Crystal & Case & Method & Remark & Result \\
\hline
elementary step CH2CHCH* + * → CHCHCH* + H* on tetragonal MoSi2(112) with Si termination & - & optB88-vdW//rev-vdW-DF2 & the same calculation in rev-vdW-DF2 missed its lab check & activation barrier relative to the adsorbed reactant 1.36 eV \\
CH3C(CH2)CH3* → CH3C(CH2)CH2* + H* on Ru(10-15) & - & RPBE//rev-vdW-DF2 & - & activation barrier relative to the adsorbed reactant 0.16 eV; transition-state level on the energy profile, with the gas-phase reactant as zero -0.54 eV \\
reaction AlH3(N(CH3)3)* → AlH2(N(CH3)3)* + H* on Al-terminated θ-CuAl2(001) precovered with 21.9 Cu per nm² & slab cell with a surface area of 1.46 nm² & r²SCAN+rVV10//rev-vdW-DF2 & the same calculation in rev-vdW-DF2 missed its lab check on clean surfaces' barriers; the surface itself rearranges; the layer rearranges into a lower form than its reference; an adsorbed state may be short-lived; it may split as it lands; the layer has a lower arrangement that the search missed; the barrier may be far too high, as the path may not begin at the reactant's lowest pose; counts from the reactant's rearranged layer; the top may be too high, as its layer is in a higher form than the reactant's; the layer is metastable; the top lies below the separated reactants or products & activation barrier relative to the adsorbed reactant -0.17 eV \\
reaction Mo(CH2CHCH2)Cp(CO)2* → MoCp(CO)2* + CH2CHCH2* on Mo(110) precovered with 4.6 H per nm² & slab cell with a surface area of 1.75 nm² & r²SCAN+rVV10//rev-vdW-DF2 & the same calculation in rev-vdW-DF2 missed its lab check on clean surfaces' barriers; a bond is so stretched that an adsorbate may be little more than its pieces; an adsorbed state may be short-lived; only an estimate, as no saddle converged & activation barrier relative to the adsorbed reactant 0.16 eV \\
N2* dissociation into 2 N* on the Si-terminated IrSi(011) surface (lattice parameters b < a < c) & - & rev-vdW-DF2 & this method missed its lab check; a much lower path may exist & activation barrier relative to the adsorbed reactant 2.98 eV; transition-state level on the energy profile, with the gas-phase reactant as zero 2.87 eV \\
the reaction SiH2Cl2* → SiHCl2* + H* on Cu(111) & - & RPBE//rev-vdW-DF2 & the reactant is unbound in this method, so this means little & activation barrier relative to the adsorbed reactant 0.05 eV \\
SiCl2I(ads) → SiClI(ads) + Cl(ads) on Si-terminated PtSi(011) (axes b < a < c) & - & rev-vdW-DF2 & this method missed its lab check & activation barrier relative to the adsorbed reactant 0.33 eV \\
the reaction Ir(CH2CHCH2)* → Ir* + CH2CHCH2* on Ir(111) & - & RPBE//rev-vdW-DF2 & - & activation barrier relative to the adsorbed reactant 1.60 eV \\
reaction Co(Cp)* → Co* + (Cp)* on Co/Si-terminated CoSi(100) & - & optB88-vdW//rev-vdW-DF2 & the same calculation in rev-vdW-DF2 missed its lab check; a much lower path may exist; DFT didn't follow the whole path & activation barrier relative to the adsorbed reactant 2.14 eV \\
Al/Rh-terminated RhAl(110): AlH(N(CH3)2)* -> AlH* + N(CH3)2* & - & rev-vdW-DF2 & this method missed its lab check & activation barrier relative to the adsorbed reactant 0.94 eV \\
COH* → CO* + H* on the Al-terminated Al3Ti(110) surface & - & optB88-vdW//rev-vdW-DF2 & the same calculation in rev-vdW-DF2 missed its lab check & activation barrier relative to the adsorbed reactant 0.70 eV \\
SiClF(a) → SiCl(a) + F(a) step on the C49-TiSi2(021) slab terminated by Si (bulk cell with a < c < b) & - & RPBE//rev-vdW-DF2 & - & activation barrier relative to the adsorbed reactant 0.88 eV \\
the reaction Ru(Me-amd)2(CO)2* → Ru(Me-amd)2(CO)* + CO* on Al-terminated RuAl(100) & Me-amd: N,N'-dimethylacetamidinate & r²SCAN+rVV10//rev-vdW-DF2 & the same calculation in rev-vdW-DF2 missed its lab check; DFT didn't follow the whole path & activation barrier relative to the adsorbed reactant 0.84 eV; transition-state level on the energy profile, with the gas-phase reactant as zero -1.40 eV \\
CNC(CH3)(O)NC(ads) → CH3C(O)NC(ads) + CN(ads) on Ni(111) & - & r²SCAN+rVV10//rev-vdW-DF2 & the same calculation in rev-vdW-DF2 missed its lab check & activation barrier relative to the adsorbed reactant 0.02 eV \\
reaction cyclo[CH2CH2CH2CH2CH2CH2]* → cyclo[CH2CH2CH2CH2CH2CH]* + H* on Al-terminated γ-TiAl(110) & - & r²SCAN+rVV10//rev-vdW-DF2 & the same calculation in rev-vdW-DF2 missed its lab check; the slab's lower magnetic state isn't used & activation barrier relative to the adsorbed reactant 1.51 eV; transition-state level on the energy profile, with the gas-phase reactant as zero 1.15 eV \\
dissociation of adsorbed SiClF2 into adsorbed SiF2 and Cl on the Co/Si-terminated CoSi2(110) surface & - & rev-vdW-DF2 & this method missed its lab check; the saddle has no imaginary mode on a rigid slab & activation barrier relative to the adsorbed reactant 0.16 eV \\